DFT results

[HSE06 hybrid DFT] wurtzite BeTe (P6_3mc), O_Te: transition level above valence band (0/-2) = 1.72 eV, transition level below conduction band (0/-2) = 1.20 eV
[r²SCAN+rVV10 with HSE06 band edges] SbAs3Se6 (P2_1/m), Ni_As, site 2e at 0.59 0.25 0.63: emission width at 300 K (hole capture at charge -3) = 0.31 eV